Computed values

According to HSE06-D3(BJ)//r2SCAN+rVV10, the etch step (*O)Si(CH3)3 + HF(g) + NH3(g) → *OH + NH3(g) + SiF(CH3)3(g) (HF breaking the last Si-O back bond, with NH3 as the proton's relay) on α-cristobalite SiO2(101) with 4.9 single silanols per nm² (1.63 nm² cell) has a calculated band gap of the thin slab before the reaction step, including surface states of 6.76 eV, a vacuum-aligned HOMO level of the starting slab of -7.98 eV and a pre-reaction lowest unoccupied energy level of the slab with respect to vacuum of -1.21 eV.
At the HSE06-D3(BJ)//r2SCAN+rVV10 level, the etch step (*Si)SiI3 + HCl(g) → *SiH + SiI3Cl(g) (HCl breaking the last Si-Si back bond) on (111)-oriented silicon in which every top surface atom carries one H atom (lateral cell size: 1.15 nm²) (remark: its k-points omit Γ, so the gap may be too wide) shows a calculated band gap of the thin slab before the reaction step, including surface states of 1.85 eV, a vacuum-aligned HOMO level of the starting slab of -5.55 eV, a pre-reaction lowest unoccupied energy level of the slab with respect to vacuum of -3.69 eV, a calculated electronic band gap of the thin slab in the transition structure, with surface states included of 1.55 eV, a calculated thin-slab band gap including surface states after the reaction step and removal of any gaseous product of 1.85 eV and a highest occupied orbital energy ε_HOMO of the slab relative to E_vac (post-step, any volatile product removed) of -5.27 eV.
According to HSE06-D3(BJ)//r2SCAN+rVV10, the etch step HBr(g) → Br (on 1 Si) + H (on 1 N) (HBr splitting its H-Br bond, starting over Si and N) on bare β-Si3N4(10-10) (1.32 nm² cell) (remark: the product has a lower form) has a calculated E_gap (thin slab, incl. surface states, products adsorbed) of 2.78 eV.